Computed values

HfRh3 (Pm-3m) by DFT-PBE -> N(E) within ~0.2 eV of EF 0.900 states/eV per atom, average electron speed at the Fermi level 4.225 10⁵ m/s
Ca1 P4 Sr1 Zn4 (C2/m) by PW91 (remark: doubtful: it includes the strain energy of another functional's geometry) -> formation energy from the elements -0.73 eV per atom
Al1 In1 S3 (R3̄) by DFT-PBE -> calculated widest gap in the density of states around EF 1.245 eV, calculated ε(lowest unoccupied) − ε(highest occupied) 1.245 eV
Cs7RbPb2Cl12 (R32) by PET-MAD-S 1.6+D3(BJ) (machine-learned potential) -> formation energy from the elements -2.12 eV per atom
Heusler Ni₂MnIn (110) surface, 6.4 Å slab by DFT-PBE -> surface energy 1.33 J/m^2
KHgSb (P63/mmc), (11-20) surface, 9.6 Å film by DFT-PBEsol -> average nearest-neighbor distance ⟨dNN⟩ 2.936 Å, film thickness (nucleus to nucleus) 7.760 Å, shortest interatomic distance d_min 2.650 Å
Al1 As1 Ga1 Sb1 (112̄0) surface (P3m1), 4.2 Å slab by PET-OMAD-S (machine-learned potential) -> surface energy 0.53 J/m^2
B1 YN (110) surface, 8.6 Å slab by DFT-PBEsol -> work function 2.69 eV
6R-TaS₂, Va_S× center (site 2 of 4), 24-site supercell by rVV10 -> N(E) within ~0.4 eV of EF 0.436 states/eV per atom
Si1 Ti1 (Cmmm) by DFT-PBE -> N(E) within ~0.4 eV of EF 0.623 states/eV per atom
Nb (Im-3m), (110) surface, 11.7 Å film by MACE-MPA-0 (machine-learned potential) -> surface energy 2.05 J/m^2 [lab value: Nb (Im-3m): mean surface energy 2.1 J/m² (high temperature, printed temperature unit doubtful)]
Hf1 O8 Si2 Sn1 (Pmmm) by revTPSS (remark: doubtful: it includes the strain energy of another functional's geometry) -> formation energy from the elements -2.55 eV per atom